PBEsol run on rhombohedral Cs2K2ZnSb2 (R-3m, rhombohedral) finished: mean atomic volume = 46 Å^3/atom
PBEsol run on AlB2-type hafnium diboride (P6/mmm, hexagonal), (10-10) in-plane biaxial strain of +2.25% (remark: without LO-TO splitting) finished: ω_max(Γ) = 833 cm⁻¹
HSE06 run on rhombohedral MgCdZnSe3 (R3m, rhombohedral) finished: enthalpy of formation = -1.0 eV per atom
rVV10 run on trigonal Ti2SnS5Se (P3m1, trigonal), cell parameters taken from Hf2SnS5Se finished: lowest optical phonon frequency at Γ (imaginary shown as negative) = -93.26 cm⁻¹